Computed values

Within r²SCAN, cubic LiNiGaAl intermetallic (space group F-43m) is found to have a shear modulus of 68 GPa and a Young's modulus of 171 GPa.
Within r2SCAN+rVV10, rhombohedral PdSnS4 (palladium tin sulfide) (space group R-3m) is found to have a shear modulus of 25 GPa and a Young's modulus of 63 GPa.
Within r2SCAN+U, triclinic CsTaW6SbO24(NO2) (space group P1) is found to have a density of 5.94 g/cm³ and an energy above competing phases of 32 meV/atom.
Within r²SCAN, tetragonal Be4Si (beryllium silicide) (space group I4/m) is found to have a spin polarisation of the current, negative for the minority spin of 0.00 %, a lowest plasma frequency of any direction of 10.18 eV, a highest plasma frequency of any direction of 10.78 eV, a resistivity times mean free path of 5.5 10⁻¹⁶ Ω m², a resistivity times mean free path, along the best axis of 5.2 10⁻¹⁶ Ω m² and a resistivity times mean free path, along the worst axis of 5.7 10⁻¹⁶ Ω m².